Calculated properties

Within DFT (r2SCAN), the (001) surface of Cr3Rh4 in C2/m (11.6 Å film) is found to have a calculated band gap of 0.00 eV.
Within mBEEF, the (10-10) surface of La3IrSn3Ge2 in P-62m (19.8 Å film) is found to have a calculated band gap of 0.00 eV.
Within hybrid DFT (HSE06), the (100) surface plane of tetragonal CaPdAuGa2 in No. 129 (6.3 Å thin film) is found to have a calculated band gap of 0.00 eV.
Within DFT (r2SCAN), the (100) surface of SrInN in P4/nmm (9.6 Å film) is found to have a calculated band gap of 0.00 eV.
The (11-20) surface of Ga4BAs3Sb2 in R3m (4.0 Å film) was studied in HISS, where its calculated band gap equals 2.18 eV.
Within MS0, the (010) surface plane of orthorhombic ZrTi2WN2 in No. 38 (6.9 Å thin film) is found to have a calculated band gap of 0.00 eV.
Within DFT (LDA), the (110) surface plane of cubic TiNbMnRu in No. 216 (4.3 Å thin film) is found to have a calculated band gap of 0.00 eV.
Within hybrid DFT (HSE06), the (010) surface of K2BeO2 in P21/c (11.5 Å film) is found to have a calculated band gap of 3.02 eV.
The (100) surface plane of tetragonal Ba2CrO3F in No. 129 (9.8 Å thin film) was studied in HISS, where its calculated band gap equals 3.06 eV.
rhombohedral YRhAl4Ge2 in No. 166 was studied in DFT-PBEsol, where its calculated band gap equals 0.00 eV.
Within DFT (LDA), rhombohedral Hf2MnCo3 in No. 166 is found to have a calculated band gap of 0.00 eV.
monoclinic Zr3TaSe7Te in No. 8 was studied in HSE06+D3(BJ), where its calculated band gap equals 0.00 eV.
Within vdW-DF3-opt2, the (110) surface plane of tetragonal Hf5Rh4Cu in No. 123 (9.2 Å thin film) is found to have a calculated band gap of 0.00 eV.
The (100) surface plane of tetragonal Ag2AlBO4 in No. 82 (4.8 Å thin film) was studied in DFT (r2SCAN), where its calculated band gap equals 2.10 eV.
Within hybrid DFT (HSE06), hexagonal Ta3Ru3GeSi2 in No. 189 is found to have a calculated band gap of 0.00 eV.
Within hybrid DFT (HSE06), the (100) surface of CsSbF4 in C2 (11.3 Å film) is found to have a calculated band gap of 5.70 eV.
Within HSE12, tetragonal KCO in No. 139 is found to have a calculated band gap of 3.86 eV.
orthorhombic Ti3CoRu2Si3 in No. 38 was studied in hybrid DFT (HSE06), where its calculated band gap equals 0.00 eV.
The (100) surface plane of tetragonal Ir3Pt in No. 139 (3.8 Å thin film) was studied in hybrid DFT (HSE06), where its calculated band gap equals 0.00 eV.
Within hybrid DFT (HSE06), cubic Y4Sb3Bi in No. 221 is found to have a calculated band gap of 0.00 eV.
GaAlAs2 in Imm2 was studied in mBEEF, where its calculated band gap equals 0.00 eV.
The (0001) surface plane of rhombohedral Ta2W5 in No. 166 (19.3 Å thin film) was studied in hybrid DFT (HSE06), where its calculated band gap equals 0.00 eV.
The (100) surface plane of tetragonal GaMoO4F in No. 129 (13.6 Å thin film) was studied in DFT (LDA), where its calculated band gap equals 2.99 eV.
The (110) surface plane of full-Heusler HfNi2Sn in No. 225 (6.6 Å thin film) was studied in DFT-PBEsol, where its calculated band gap equals 0.00 eV. As measured, bulk HfNi2Sn (Heusler, Fm-3m) has a band gap of 0 eV (a metal, no gap).
Cd2Sn2Se3Te in P4mm was studied in hybrid DFT (HSE06), where its calculated band gap equals 0.00 eV.
The (11-20) surface of SrAgCu in P-6m2 (11.2 Å film) was studied in hybrid DFT (HSE06), where its calculated band gap equals 0.00 eV.
Within HISS, the (110) surface plane of cubic IrNiCuAl in No. 216 (6.2 Å thin film) is found to have a calculated band gap of 0.00 eV.
Within DFT-PBEsol, monoclinic MgHg2Se3 in No. 8 is found to have a calculated band gap of 0.00 eV.
The (001) surface of BaAgCrTe3 in P21/m (9.5 Å film) was studied in DFT (r2SCAN), where its calculated band gap equals 0.00 eV.
Within r²SCAN+SOC, the (100) surface plane of tetragonal YZrGe in No. 129 (12.4 Å thin film) is found to have a calculated band gap of 0.00 eV.
Within hybrid DFT (HSE06), tetragonal Mg5Zr4 in No. 139 is found to have a calculated band gap of 0.00 eV.
The (010) surface plane of orthorhombic Nb5Al in No. 65 (6.8 Å thin film) was studied in hybrid DFT (HSE06), where its calculated band gap equals 0.00 eV.